Simulation summary

* Fr2CuAgS3O (No. 8): GGA-PBEsol elastic-constant Debye temperature TD 95.58 K
* HfPd6In (P4/mmm): r2SCAN+SOC electronic density of states near the Fermi level (within about 0.2 eV) 0.307 states/eV per atom
* ZrSSe (No. 156), under 4.5 GPa: HSE06+D3(BJ) calculated band-gap energy 0.83 eV [measured: ZrSSe (P-3m1): band gap = 1.46 eV (single crystal, n-type, approximate)]
* PtNiB2 (No. 31): r2SCAN+rVV10 E_form -0.08 eV/atom
* FeSi (Pm-3m), -1% biaxial strain in the (110) plane: GGA-PBEsol cell volume per atom 10.1 A^3/atom
* CdPbSeTe (No. 156): DFT-LDA (remark: without LO-TO splitting) ω_max(Γ) 166 cm⁻¹
* Sc3As2S (No. 71), under 10 GPa: GGA-PBEsol softest optical mode frequency at q = 0 (negative if unstable) 110.0 cm⁻¹
* HgZnSe2 (Pna21): r2SCAN+D4 (remark: doubtful: it includes the strain energy of another functional's geometry) E_form -0.53 eV/atom